Simulation summary

According to LAK on r²SCAN geometries, a Ga atom (neighbours O at 1.81, 1.91 and 1.92 Å; nearest metal Zn at 2.75 Å; 1.82 Å from the defect) with the most spin in its sphere at an O vacancy (charge +1; the missing O was bonded to 2 Ga and 1 Zn; nearest metals Ga at 1.8 Å, Ga at 1.8 Å, Zn at 2.1 Å, Zn at 2.9 Å and Zn at 3.6 Å) in a-InGaZnO4 (low density, 5.24 g/cc) (remark: not checked against measurements; a learned potential made the glass; the structure isn't a minimum in HSE06; the isotropic part lacks core polarization; this form is never the stable one in HSE06) has an isotropic ⁶⁹Ga hyperfine interaction A_iso of 2589 MHz, a smallest-magnitude principal component of the ⁶⁹Ga HFC tensor of 2508 MHz, a principal value of A(⁶⁹Ga) with the second-largest magnitude of 2509 MHz and a ⁶⁹Ga hyperfine principal value (largest in magnitude) of 2751 MHz.